SrTiSi2O7 in Cmcm, Sn substituting for Si, 1 in 8 | hybrid DFT (HSE06) | substitution energy E_sub: 5.68 eV
ScSi in Pnma, Ga substituting for Si, 1 in 16 | hybrid DFT (HSE06) | density of states N(E) averaged over approximately EF ± 0.4 eV: 0.371 states/eV per atom
Ir8Mo in I4/mmm, no. 139 | PET-MAD-S 1.6 (machine-learned potential) | shear modulus (VRH average): 189.1 GPa | E_Hill: 460.6 GPa | c11: 532.3 GPa | c12: 113.0 GPa | c13: 170.3 GPa | c33: 480.2 GPa
Ba7Cl2F12 in P-6, no. 174, Te(Cl) (18-fold site), substituted fraction x = 1/4 | TM | M_tot per cell: 1 Bohr magnetons | largest atomic spin magnetic moment: 0.443 Bohr magnetons
CoSSeTi3Zr3 in P-6, no. 174 | MACE-MPA-0 (machine-learned potential) | K0: 145 GPa
NbNiGe in Pnma, (100) surface, 12.5 Å film | hybrid DFT (HSE06) | density of states N(E) averaged over approximately EF ± 0.2 eV: 0.554 states/eV per atom
omega-phase titanium, Sr(Ti) (11-fold site), substituted fraction x = 1/36 | DFT (r2SCAN) | unit-cell edge length a: 4.598 Å | c-axis lattice parameter: 2.851 Å | mean dopant–neighbour distance over the 11 closest atoms: 2.987 Å | ΔV_atom/V_atom: 2.285 %
BaRh2Sn in P6_3/mmc, no. 194, (10-10) surface plane, 11.8-Å-thick slab | HISS | computed band-gap energy: 0.00 eV
LiMnSb in P4/nmm, no. 129 | B3LYP | computed widest band gap in the vicinity of the Fermi level: 1.768 eV | computed energy gap between occupied and unoccupied states: 1.768 eV | largest atomic spin magnetic moment: 4.399 Bohr magnetons
CoMo3 in Pm-3n, no. 223 | DFT (r2SCAN) | K0: 254 GPa
La2Pd2Sn in P4/mbm, no. 127, (100) surface plane, 11.7-Å-thick slab | DFT (PBEsol) | workfunction: 2.71 eV
MgS5SeZn5 in P3m1, no. 156, Te(Se), substituted fraction x = 1/4 | DFT (LDA) (remark: doubtful: it includes the strain energy of another functional's geometry) | substitution energy E_sub: 0.97 eV
CoHf5Ru4 in P4/mmm, no. 123 | r2SCAN+rVV10 | volume per atom: 16.4 Å3/atom
RuSeTe in P2_13, no. 198, (001) surface plane, 9.2-Å-thick slab | PET-MAD-S 1.6 (machine-learned potential) | γ_surf: 0.97 J/m2
Ir3Ga2Al in P4/mmm | PET-MAD-S 1.6 (machine-learned potential) | volume per atom: 13.7 Å3/atom
AsMo2S2 in P2_1/m, no. 11 | DFT (r2SCAN) | computed band-gap energy: 0.00 eV
AlIr2SrTa in I-4m2, no. 119, (100) surface plane, 4.2-Å-thick slab | DFT (PBEsol) | γ_surf: 1.62 J/m2
Ga4S3Te3 in Cm, no. 8 | mBEEF | density of states N(E) averaged over approximately EF ± 0.2 eV: 0.178 states/eV per atom
strontium zinc oxide in Pna2_1, no. 33, H(O) (site 1 of 2), substituted fraction x = 1/16 | GAM | computed energy gap between occupied and unoccupied states: 0.000 eV
Nb8Ta3 in C2/m, no. 12 | DFT (r2SCAN) | unit-cell edge length a: 13.58 Å | unit-cell edge length b: 4.670 Å | c-axis lattice parameter: 7.217 Å
N3Ti2V in P2_1/m, no. 11 | DFT (PBEsol) | volume per atom: 9.0 Å3/atom
chromium diarsenide in C2/m, no. 12, (100) surface plane, 7.6-Å-thick slab | DFT (LDA) | density of states N(E) averaged over approximately EF ± 0.2 eV: 0.710 states/eV per atom | spin polarisation near the Fermi level: 1.11 % | largest atomic spin magnetic moment: 2.096 Bohr magnetons
Al8Hf3Ti in R3m, no. 160, Nb(Ti), substituted fraction x = 1/4 | optB88-vdW | density of states N(E) averaged over approximately EF ± 0.4 eV: 0.429 states/eV per atom
In4Al3P3As4 in Cm, Hg substituting for Al (site 2 of 3), 1 in 9 | DFT (r2SCAN) (remark: doubtful: the moment doesn't fit the electron count, so bands are partly filled on this k-mesh) | M_tot per cell: 0.555 Bohr magnetons | largest atomic spin magnetic moment: 0.108 Bohr magnetons
Al4Ni in I4/mmm, no. 139, v(Ni)[0], 45 atoms/cell | DFT (LDA) (remark: doubtful) | density of states N(E) averaged over approximately EF ± 0.4 eV: 0.381 states/eV per atom
Cu3Au-type MgPt3, (111) surface plane, 6.8-Å-thick slab | hybrid DFT (HSE06) | density of states N(E) averaged over approximately EF ± 0.2 eV: 0.788 states/eV per atom
Mo5W11 in Pm, no. 6, v(Mo)[0] (site 3 of 4), tungsten-rich, 32 atoms/cell | DFT (r2SCAN) | formation enthalpy: 3.59 eV
SiTi2 in P-62m, no. 189, (10-10) surface plane, 11.8-Å-thick slab | DFT (PBEsol) | density of states N(E) averaged over approximately EF ± 0.2 eV: 0.960 states/eV per atom
Ca3UO6 in R-3, neutral U vacancy (site 1 of 2), 40-atom cell, from the pure elements | DFT (r2SCAN) (remark: doubtful: it includes the strain energy of another functional's geometry) | formation enthalpy: 21.70 eV
AuPSr in I4_1md, no. 109 | MACE-MPA-0 (machine-learned potential) | shear modulus (VRH average): 29.69 GPa | E_Hill: 76.82 GPa | c11: 103.9 GPa | c12: 28.06 GPa | c13: 42.98 GPa | c33: 130.9 GPa
Ni7Zn3 in C2/m, no. 12 | optB88-vdW | net magnetization: 0.16 μB per atom
H6IrK2Na in Fm-3m, no. 225, Pt(Ir), substituted fraction x = 1/4 | DFT (r2SCAN) | substitution energy E_sub: 1.11 eV